Calculated properties

With DFT-PBEsol, we obtain for Ru₂FeCrTa₂ (No. 12) (remark: doubtful: the cell and its end members may not have kept one structure) an energy of mixing from Ta2CrFe3 and Ta2CrRu3 in the R-3m structure of -5.273 meV/atom.

With DFT-PBEsol, we obtain for RuFe₂CrTa₂ (No. 12) (remark: doubtful: the cell and its end members may not have kept one structure) an energy of mixing from Ta2CrFe3 and Ta2CrRu3 in the R-3m structure of -0.764 meV/atom.